Simulation summary

C vacancy near the interface of SiO2 on 4H-SiC(11-20), site coordinated to 4 Si in the 4H-SiC layer, at a distance of 3.8 Å from interface 2 by HSE06 (remark: one site in one model; a metastable level; a nearby site is lower; a lower state of another sort isn't counted; includes a wider rearrangement of the stack; this method missed its lab check; includes rebonding) → fixed-geometry +1 → 0 level above the valence-band edge of 4H-SiC 2.27 eV, reorganization energy in the final charge state, q = +1 → 0 1.34 eV, fixed-geometry 0 → +1 level above the valence-band edge of 4H-SiC 0.18 eV, reorganization energy in the final charge state, q = 0 → +1 0.75 eV, mass-weighted displacement ΔQ between charge states +1 and 0 11.3 amu^½ Å